Simulation summary

compound & case & theory & remark & result \\
\hline
gas-phase reaction Mo(MeCp)(CO)(NO) + HOSiH2OSiH2OH → MoH(OSiH2OSiH2OH)(MeCp)(CO)(NO) & second reactant: a molecular model of a pair of neighbouring silanols; surface modeled: silica & r2SCAN-D4//ωB97X-D3(BJ) & not checked against measurements & ΔH$_{rxn}$ at 298 K -142.8 kJ/mol \\
gas-phase reaction Br2 → 2 Br & - & r2SCAN+rVV10//PBE0-D3(BJ) & not checked against measurements & enthalpy of reaction at 298 K 195.3 kJ/mol \\
the gas-phase reaction Sc(Me-amd)3 → ScH(Me-amd)2 + CH3NC(CH3)NCH2 & Me-amd: N,N'-dimethylacetamidinate & optB88-vdW//PBE0-D3(BJ) & not checked against measurements & enthalpy of reaction at 298 K 306.0 kJ/mol \\
gas-phase reaction Si3H8 + NH3 → SiH(SiH3)2(NH2) + H2 & - & PBE0-D3(BJ) & - & enthalpy of reaction at 298 K -17.5 kJ/mol; reaction entropy at 298 K and 1 bar -21 J/(mol K) \\
gas-phase reaction Sb(NEtMe)3 + NH3 → Sb(NH2)(NEtMe)2 + HNEtMe & - & CCSD(T)//PBE0-D3(BJ) & not checked against measurements & enthalpy of reaction at 298 K 6.6 kJ/mol \\
the gas-phase silylation NbCl5 + SiH2Cl2 → Nb(SiHCl2)Cl4 + HCl & - & PW6B95-D3(BJ)//ωB97X-D3(BJ) & not checked against measurements & ΔH$_{rxn}$ at 298 K 82.4 kJ/mol \\
gas-phase reaction SiMe3(NMe2) + H2O → SiMe3(OH) + HNMe2 & - & r2SCAN-D4//PBE0-D3(BJ) & not checked against measurements & enthalpy of reaction at 298 K -48.5 kJ/mol \\
gas-phase reaction ZrCp2Me2 + NH3 → ZrCp2Me(NH2) + CH4 & - & PBE0-D3(BJ) & not checked against measurements & enthalpy of reaction at 298 K -103.9 kJ/mol; reaction entropy at 298 K and 1 bar -20 J/(mol K) \\
the gas-phase reaction MoO2Cl2 + H2 → MoO2HCl + HCl & - & CCSD(T)//PBE0-D3(BJ) & not checked against measurements & enthalpy of reaction at 298 K 115.7 kJ/mol \\
protolytic cleavage of a ligand from ScCl$_3$ by (CH$_3$)$_3$CNH$_2$ yielding Sc((CH$_3$)$_3$CNH)Cl$_2$ and HCl in the gas phase & - & r2SCAN-D4//ωB97X-D3(BJ) & the same calculation in ωB97M-V missed its lab check on transition metals' reaction enthalpies & ΔH$_{rxn}$ at 298 K 87.0 kJ/mol \\
the gas-phase reaction Al(CH3)2Cp → Al(CH2)Cp + CH4 & - & r2SCAN+rVV10//PBE0-D3(BJ) & not checked against measurements & enthalpy of reaction at 298 K 227.8 kJ/mol \\
gas-phase ligand-exchange reaction SiBr$_4$ + AlH$_3$ → SiHBr$_3$ + AlH$_2$Br & - & PBE0-D3(BJ)//ωB97X-D3(BJ) & not checked against measurements & ΔH$_{rxn}$ at 298 K -81.5 kJ/mol \\
reaction of AlH(CH$_3$)$_2$ with SiHCl$_3$ to form Al(SiCl$_3$)(CH$_3$)$_2$ and H$_2$ in the gas phase & - & PW6B95-D3(BJ)//ωB97X-D3(BJ) & not checked against measurements & ΔH$_{rxn}$ at 298 K -7.8 kJ/mol \\
gas-phase reaction BMe2(OMe) → BHMe2 + HCHO & - & PBE0-D3(BJ) & not checked against measurements & enthalpy of reaction at 298 K 239.4 kJ/mol; reaction entropy at 298 K and 1 bar 161 J/(mol K) \\
gas-phase reaction Hf(vinyl)(OMe)3 → HfH(OMe)3 + C2H2 & - & r2SCAN-D4//PBE0-D3(BJ) & not checked against measurements & enthalpy of reaction at 298 K 189.6 kJ/mol \\
gas-phase reaction MoCl$_5$ + HI → MoCl$_4$I + HCl & - & CCSD(T)//ωB97X-D3(BJ) & the same calculation in ωB97M-V missed its lab check on transition metals' reaction enthalpies & ΔH$_{rxn}$ at 298 K -19.3 kJ/mol \\